With r²SCAN on r²SCAN+rVV10 geometries, we obtain for an unsupported (100) nanosheet comprising 6 cationic layers of orthorhombic Pca21-Hf₀.₅Zr₀.₅O₂ (polar axis c, Hf and Zr in alternating planes, 1×2 cell, bare, doped with 2 Ga for Hf and 1 O vacancy per 51 Å² cell, dopants in the outermost cation layer at the face with the lower vacuum level before doping) (remark: the same calculation in r2SCAN+rVV10 missed its lab check; the doped film is only metastable; the doped film is only metastable with the dopants in the middle) a segregation energy of gallium relative to the middle of the film, negative if favourable of -1.270 eV per Ga. Calculations on a free-standing TiO₂(110) thin film (rutile, P42/mnm, 6 cation layers) (2×1 cell, bare, 2 Ga_Ti + 1 V_O per 38 Å² cell, dopants in the second cation layer) with LDA on r²SCAN+rVV10 geometries (remark: the same calculation in r2SCAN+rVV10 missed its lab check) yield a segregation energy of gallium relative to the middle of the film, negative if favourable of 0.044 eV per Ga.